DFT results

According to HSE06+D3(BJ), an O dangling bond (backed by two Hf) near the interface of amorphous HfO2 on monolayer MoS2 (1.5 Å into the amorphous HfO2 from interface 2) (remark: one site in one model; a metastable level; this method missed its lab check) has a transition level above valence band of monolayer MoS2 (+1/0) of 0.59 eV and a transition level above valence band of monolayer MoS2 (0/-1) of 0.50 eV. According to TASK, an S vacancy with added H near the interface of amorphous SiO2 on monolayer MoS2 (defect depth 1.5 Å from interface 1, host monolayer MoS2) (remark: one site in one model; the same calculation in HSE06 missed its lab check) has a transition level above valence band of monolayer MoS2 (+1/0) of 0.53 eV and a transition level above valence band of monolayer MoS2 (0/-1) of 1.35 eV. At the TASK level, Mo-on-Al substitution near the interface between an amorphous Al2O3 overlayer and a MoS2 monolayer (2.3 Å deep in the a-Al2O3 layer measured from interface 1, bonded to 4 O) (remark: one site in one model; one charge is only metastable; includes a wider rearrangement of the stack; not converged with the cell's size; a broken-symmetry spin state; its depth differs with its charge; the same calculation in HSE06 missed its lab check) shows a transition level above valence band of monolayer MoS2 (0/-1) of 3.19 eV.